Task: estimate the DFT (PBE) result for AgPb (110) in No. 221 (15.5 Å thick).
Answer: electronic density of states near the Fermi level (within about 0.2 eV) 0.464 states/eV per atom

Task: estimate the DFT (LDA) result for CrNbO₄ in No. 119.
Answer: electronic density of states near the Fermi level (within about 0.2 eV) 0.144 states/eV per atom, electron spin polarization in an energy window around E_F 69.05 % and highest spin magnetic moment among all atomic sites 2.679 μ_B

Q: What does r2SCAN+rVV10 give for a sheet of VSnSe4 in P2/m (2 layers)?
A: The electronic density of states near the Fermi level (within about 0.2 eV) is 0.402 states/eV per atom, the electron spin polarization in an energy window around E_F is 58.50 % and the highest spin magnetic moment among all atomic sites is 1.399 μ_B.

Task: estimate the DFT (PBEsol) result for the (100) surface of MnFeGe4 in I422 (5.8 Å film).
Answer: electronic density of states near the Fermi level (within about 0.2 eV) 0.636 states/eV per atom, electron spin polarization in an energy window around E_F -33.74 % and highest spin magnetic moment among all atomic sites 2.144 μ_B

Q: What does r2SCAN+rVV10 give for the (11-20) surface of IrNi3 in R-3m (7.8 Å film)?
A: The electronic density of states near the Fermi level (within about 0.2 eV) is 1.028 states/eV per atom, the electron spin polarization in an energy window around E_F is -59.53 % and the highest spin magnetic moment among all atomic sites is 1.017 μ_B.

Q: What does DFT (LDA) give for a nanosheet of NbSSe in No. 160 (thickness of 2 layers)?
A: The electronic density of states near the Fermi level (within about 0.2 eV) is 0.899 states/eV per atom.

Q: What does SCAN give for GaBi (001) in No. 129 (4.7 Å thick) (remark: doubtful)?
A: The electronic density of states near the Fermi level (within about 0.2 eV) is 0.329 states/eV per atom.

Task: estimate the vdW-DF-cx result for NiGa₂S₄ in No. 164 (remark: doubtful: the smearing may have much effect on the result).
Answer: electronic density of states near the Fermi level (within about 0.2 eV) 0.493 states/eV per atom, electron spin polarization in an energy window around E_F -23.73 % and highest spin magnetic moment among all atomic sites 0.955 μ_B